Within r2SCAN meta-GGA, LiNi3Ga2O8 (R-3m) is found to have a ρ_calc of 5.65 g/cc and an atomisation energy per atom of 4.71 eV per atom.
Within r2SCAN meta-GGA, Ca2PtRhO6 (P21/c) is found to have a formation energy per atom of -1.9 eV per atom.